DFT results

1. monoclinic Ta5Rh in C2/m, no. 12: Ziman's formula (on r2SCAN's electron-phonon coupling, with PBEsol's spin-orbit correction) rise of the phonon-limited resistivity with temperature at 300 K 0.356 % per K
2. tetragonal Ti3Tc2Sn in P4/mmm, no. 123: DFT (r2SCAN) shear modulus 78 GPa, Young's modulus 203 GPa
3. HgZnO2 in R-3m, temperature: 300, mass of: Hg, mass: 107.9: Boltzmann equation in the hybrid HSE06, with Hg's mass set to 107.9 share of the lattice thermal conductivity that is tunnelling between modes at 300 K by the Boltzmann equation in HSE06, with one element's mass changed 3.70 %, share of the heat-carrying phonons' scattering that is by four-phonon collisions at 300 K by the Boltzmann equation in HSE06, with one element's mass changed 8.8 %, free path beyond which half of the heat is carried at 300 K by the Boltzmann equation in HSE06, with one element's mass changed 17.4 nm, lattice thermal conductivity along a at 300 K by the Boltzmann equation in HSE06, with one element's mass changed 5.37 W/(m K), lattice thermal conductivity along b at 300 K by the Boltzmann equation in HSE06, with one element's mass changed 5.37 W/(m K), lattice thermal conductivity along c at 300 K by the Boltzmann equation in HSE06, with one element's mass changed 10.83 W/(m K)
4. tetragonal HfZrSb(001) surface in P4/nmm, no. 129: DFT (r2SCAN) surface energy 1.55 J/m2
5. rhombohedral Sc3TiO6(0001) surface in R-3, no. 148: DFT (r2SCAN) surface energy 1.34 J/m2
6. CsTh2(PO4)3 in C2/c: DFT (r2SCAN) net moment 0.00 μB/atom
7. tetragonal La3Cu2(107) surface in I4/mmm, no. 139: DFT (r2SCAN) work function 2.73 eV
8. tetragonal Be2GeSiP4 in I-4, no. 82: DFT (r2SCAN) shear modulus 73 GPa, Young's modulus 175 GPa
9. rhombohedral SnP2S6(0001) surface in R3, no. 146: r2SCAN+rVV10 surface energy 0.13 J/m2
10. orthorhombic SrPtIn2 in Cmcm, no. 63: DFT (r2SCAN) volume 24.6 Å³/atom
11. monoclinic Sc5O7 in C2/m, no. 12: r2SCAN with the coupling to phonons Sommerfeld coefficient γ in r2SCAN 5.04 mJ/(mol K²)
12. monoclinic SrZnAs2O7 in P2_1/c, no. 14: DFT (r2SCAN) electronic permittivity by r2SCAN 3.07